Computed values

r2SCAN meta-GGA run on Ba₂O₇SrTi₂ (space group R3̄m), (112̄0)-oriented surface finished: electron affinity (semilocal DFT) = 2.10 eV, IE (semilocal DFT) = 6.05 eV
r2SCAN+rVV10 run on Cs6As2Se7 (space group P21/m), (101) surface (remark: about 0.5 eV less on a face of like energy) finished: electron affinity (semilocal DFT) = 2.76 eV, IE (semilocal DFT) = 4.21 eV
r2SCAN+rVV10 run on Li6Cd2ZnSi3Se12 (space group I-4), (116) surface (remark: about 0.4 eV less on a face of like energy) finished: electron affinity (semilocal DFT) = 3.70 eV, IE (semilocal DFT) = 6.74 eV
r2SCAN meta-GGA run on NaYTiNbO6F (space group P4122), (210) surface (remark: a learned potential puts a cut that couldn't be used 0.18 J/m² lower; the crystal distorts in a learned potential) finished: electron affinity (semilocal DFT) = 3.03 eV, IE (semilocal DFT) = 6.40 eV
r2SCAN+rVV10 run on BaH2S4 (space group P21), (100) surface (remark: about 0.6 eV more on a face of like energy) finished: electron affinity (semilocal DFT) = 3.03 eV, IE (semilocal DFT) = 4.76 eV
r2SCAN meta-GGA run on AlTaO4 (space group C2/m), (001) surface (remark: about 0.4 eV more on a face of like energy) finished: electron affinity (semilocal DFT) = 2.90 eV, IE (semilocal DFT) = 7.55 eV
r2SCAN+rVV10 run on B₅Bi₃O₁₂ (space group Pnma), (001)-oriented surface finished: electron affinity (semilocal DFT) = 4.34 eV, IE (semilocal DFT) = 8.30 eV
r2SCAN meta-GGA run on KLiO (space group C2/m), (101)-oriented surface (remark: a learned potential puts a cut that couldn't be used 0.13 J/m² lower) finished: electron affinity (semilocal DFT) = 0.04 eV, IE (semilocal DFT) = 2.80 eV
r2SCAN+rVV10 run on BaCdSiSe4 (space group I222), (010) surface finished: electron affinity (semilocal DFT) = 3.57 eV, IE (semilocal DFT) = 5.88 eV
r2SCAN meta-GGA run on LaLuO₃ (space group R3c), (101̄0)-oriented surface (remark: a learned potential puts a cut that couldn't be used 0.26 J/m² lower) finished: electron affinity (semilocal DFT) = 0.24 eV, IE (semilocal DFT) = 4.89 eV
r2SCAN+rVV10 run on KLi₂O₂Rb (space group C2/m), (010)-oriented surface finished: electron affinity (semilocal DFT) = -1.43 eV, IE (semilocal DFT) = 1.74 eV
r2SCAN+rVV10 run on La₄O₄S₂Se (space group Amm2), (100)-oriented surface (remark: a learned potential puts a cut that couldn't be used 0.10 J/m² lower) finished: electron affinity (semilocal DFT) = 2.45 eV, IE (semilocal DFT) = 4.96 eV
r2SCAN+rVV10 run on ramsdellite MnO₂, (001)-oriented surface finished: electron affinity (semilocal DFT) = 6.31 eV, IE (semilocal DFT) = 7.73 eV; vs lab value: MnO2 (β, P42/mnm): electron affinity 5.29 eV (pyrolytic, n-type, high vacuum after heat treatment)
r2SCAN meta-GGA run on Cs₂F₂₄K₆Rb₆Si₄Te₃ (space group R3̄m), (0001)-oriented surface (remark: about 0.8 eV more on a face of like energy) finished: electron affinity (semilocal DFT) = -0.07 eV, IE (semilocal DFT) = 2.63 eV
r2SCAN+rVV10 run on O₇Sr₂Ta₂ (space group Cmcm), (010)-oriented surface finished: electron affinity (semilocal DFT) = 3.39 eV, IE (semilocal DFT) = 6.86 eV
r2SCAN+rVV10 run on CsKSe2 (space group Pmc21), (011) surface finished: electron affinity (semilocal DFT) = 0.81 eV, IE (semilocal DFT) = 2.39 eV